DFT results

* monoclinic Ti₂NbAl₉ [C2/m, #12]: PET-MAD-S 1.6 (machine-learned potential) ΔEf -0.45 eV atom⁻¹
* monoclinic Cr₂TiNbN₄ [Cm, #8]: mBEEF (remark: doubtful: it includes the strain energy of another functional's geometry) ΔEf -1.06 eV atom⁻¹
* NaLiV3O7 [Fmmm]: PBE+U ΔEf -2.45 eV atom⁻¹
* orthorhombic GeO₂ [Pbca, #61]: MACE-MPA-0 (machine-learned potential) ΔEf -1.74 eV atom⁻¹; vs measured: GeO2 (phase not stated): formation enthalpy = -580 kJ/mol, or -2.004 eV/atom (298 K)
* WMo2Ru3 [P-6m2]: LDA (remark: doubtful: it includes the strain energy of another functional's geometry) ΔEf 0.09 eV atom⁻¹
* monoclinic GdY₃Ti₄O₁₂ [Pm, #6]: SevenNet-0 (machine-learned potential) (remark: not the ground state) ΔEf -3.25 eV atom⁻¹
* trigonal Ru₃NiGa₂ [P-3m1, #164]: BEEF-vdW ΔEf -0.13 eV atom⁻¹
* monoclinic ordered ZrSe₂.₅S₀.₅ [Pm, #6]: r2SCAN+D3(BJ) ΔEf -1.29 eV atom⁻¹
* C7Cl5N [Pc]: rSCAN (remark: doubtful: it includes the strain energy of another functional's geometry) ΔEf 0.08 eV atom⁻¹
* monoclinic PbHgTe₂ [C2/m, #12]: r²SCAN ΔEf -0.25 eV atom⁻¹
* Rb2KCu3P2 [R-3m]: MACE-MPA-0 (machine-learned potential) ΔEf -0.28 eV atom⁻¹
* tetragonal MgZr₄Co₅ [P4/mmm, #123]: GGA-PBEsol ΔEf -0.25 eV atom⁻¹
* Cd7BeSeTe7 [R3m]: GGA-PBEsol ΔEf -0.36 eV atom⁻¹
* Sc2TaFe2 [Cmmm]: RPA@r2SCAN ΔEf -0.06 eV atom⁻¹
* hexagonal MoIr₇ [P-6m2, #187]: r²SCAN ΔEf -0.11 eV atom⁻¹
* orthorhombic Hf₂MnNi₂ [Immm, #71]: BEEF-vdW ΔEf -0.31 eV atom⁻¹
* tetragonal CrMnRh₄Al₂ [P4/mmm, #123]: WC ΔEf -0.57 eV atom⁻¹
* hexagonal ZnSe [P6₃mc, #186], initialized in form 1 of P63mc: MS2 (remark: doubtful: it includes the strain energy of another functional's geometry) ΔEf -0.66 eV atom⁻¹; vs measured: ZnSe (stilleite, F-43m): formation enthalpy = -0.845 eV/atom
* CsZnCoH6 [P312]: GGA-PBEsol ΔEf -0.16 eV atom⁻¹
* MnFe2SiGe [P2/m]: r²SCAN ΔEf -0.10 eV atom⁻¹
* triclinic ordered Sr₀.₅Ca₂.₅IrO₆ [P1, #1]: r²SCAN ΔEf -2.35 eV atom⁻¹
* rhombohedral BAl₆As₆Sb [R3m, #160]: AM05 (remark: doubtful: it includes the strain energy of another functional's geometry) ΔEf -0.20 eV atom⁻¹
* Ti6C2O [P42/mnm]: r²SCAN ΔEf -1.21 eV atom⁻¹
* tetragonal FeCo₃Ni₃ [I4mm, #107]: r²SCAN ΔEf -0.03 eV atom⁻¹